[DFT-r2SCAN] Sr2Mn2NiAs2O2 [I4/mmm]: site magnetic moment (max.) = 3.77 Bohr magnetons, magnetization = 0.00 T, abs(P(EF)) = 0.0 %, ferromagnetic stabilization energy relative to the lowest competing magnetic order = -435 meV per magnetic atom
[r2SCAN+U] divanadium trioxide (V2O3) [P-1, #2]: site magnetic moment (max.) = 1.44 Bohr magnetons, magnetization = 0.00 T, ferromagnetic stabilization energy relative to the lowest competing magnetic order = -12 meV per magnetic atom; vs experiment: V2O3 (monoclinic, C2/c): ordered moment = 1.2 μB (for V, neutron diffraction)
[r2SCAN+rVV10] CrVO3 [R-3, #148]: site magnetic moment (max.) = 2.35 Bohr magnetons, magnetization = 0.00 T, ferromagnetic stabilization energy relative to the lowest competing magnetic order = -48 meV per magnetic atom
[r2SCANh] NiAs-type manganese monoselenide: site magnetic moment (max.) = 4.44 Bohr magnetons, magnetization = 0.00 T, ferromagnetic stabilization energy relative to the lowest competing magnetic order = -132 meV per magnetic atom